{"formula": "SnVS4", "sg": "P3m1", "case": "-1.5% (0001) biaxial strain", "xc": "PBE+D3(BJ)", "εzz (z normal to the (0001) plane) [%]": 0.925}
{"formula": "Al5BN6", "sg": "R3", "case": "+0.5% (0001) biaxial strain", "xc": "DFT (PBEsol)", "εzz (z normal to the (0001) plane) [%]": -0.319}